silanol-terminated alpha-cristobalite SiO2 (101) surface, 4.9 OH nm⁻², all single silanols, etch step (*O)SiF3 + HF(g) → *OH + SiF4(g) (HF breaking the last Si-O back bond, with a neighbouring group of the surface as the proton's relay; once the site has reacted with 2 HF), simulation cell with a 1.63 nm² cross-section parallel to the surface by transition-state theory on r2SCAN+rVV10 (remark: this method missed its lab check on barriers) -> common logarithm of the reaction frequency per free site in s⁻¹ at 250 °C, gas supplied at 1 Torr -8.5, common logarithm of the reaction frequency per free site in s⁻¹ at 600 °C, gas supplied at 1 Torr -4.9, base-10 logarithm of the forward rate constant in s⁻¹ at 25 °C, with the adsorbed state as the initial state -16.7, base-10 logarithm of the forward rate constant in s⁻¹ at 250 °C, with the adsorbed state as the initial state -5.1, base-10 logarithm of the forward rate constant in s⁻¹ at 600 °C, with the adsorbed state as the initial state 1.0
H-terminated Si(110) (except at the reaction site), reaction Si2Cl6(g) → Si2Cl5* + Cl* (dissociative adsorption) at two bonded surface atoms (bare Si and bare Si), calculated in a cell of 1.25 square nanometers by transition-state theory on rev-vdW-DF2//r2SCAN+rVV10 (remark: r2SCAN+rVV10 missed its lab check on barriers) -> log10 of the number of barrier crossings per second per free site from the gas at 1 Torr and 400 °C 1.0, log10 of the number of barrier crossings per second per free site from the gas at 1 Torr and 600 °C 0.8, log10 of the number of barrier crossings per second per free site from the gas at 1 Torr and 800 °C 0.8, log10 of the number of barrier crossings per second per free site from the gas at 1 Torr and 1000 °C 0.8, log_10 k(400 °C) for barrier crossing by the adsorbed reactant (k in s⁻¹) 10.0, log_10 k(600 °C) for barrier crossing by the adsorbed reactant (k in s⁻¹) 10.4